Calculated properties

Mg ad-cluster of 3 atoms on Ti(0001), lowest flat-lying form; DFT-PBEsol (remark: the program warned about an electronic state; the slab's magnetism may be an artefact); shortest Mg-Mg distance within the cluster 3.53 Å; shortest distance to a surface Ti atom 2.69 Å; net Hirshfeld spin moment on the cluster 0.0 μB; adhesion energy against the free cluster frozen in this shape (positive if bound) 5.89 eV
a 6-atom Mg cluster on Rh(111), lowest heaped or upright form; DFT-PBEsol; shortest Mg-Mg distance within the cluster 2.97 Å; shortest distance to a surface Rh atom 2.55 Å; net Bader charge on the cluster 4.96 e; net Hirshfeld spin moment on the cluster 0.0 μB; adhesion energy against the free cluster frozen in this shape (positive if bound) 12.02 eV